Computed values

1. Ag5AuGe2 in Amm2: r2SCAN (remark: doubtful: it includes the strain energy of another functional's geometry) E_f 0.13 eV atom⁻¹
2. HfPd4Zn5 intermetallic in P4/mmm, (110) slab, 4.4 Å thick film: MACE-MPA-0 (machine-learned potential) specific surface energy 1.21 J/m²
3. cesium palladium sulfide (Cs2PdS2) in Cmc21: DD-PBE0 computed max. energy gap near EF 2.498 eV, computed HOMO-LUMO gap 2.498 eV
4. FeCoNi3 intermetallic in I4mm, (110) slab, 6.9 Å thick film: r²SCAN+rVV10 work function 4.71 eV